Computed values

| Compound | Case | Functional | Remark | ⁶¹Ni A-tensor principal value (smallest in magnitude) [MHz] | Principal component of A(⁶¹Ni) with the second-largest absolute value [MHz] | Largest-magnitude eigenvalue of the nickel-61 hyperfine coupling tensor [MHz] | Core-polarization contribution to the ⁶¹Ni isotropic hyperfine coupling constant [MHz] |
|---|---|---|---|---|---|---|---|
| rutile germanium dioxide | Ni$_\text{Ge}$ defect, charge -2, spin 1, about D2h symmetry, nucleus: Ni with 6 O at 1.99 to 2.01 Å, part of the defect and with the most spin | HSE | transition-metal guests' couplings missed their lab check; much of the isotropic part may be the PAW potential's error; the orbital term is left out, and may be large | 66.4 | 73.3 | 78.4 | 85.9 |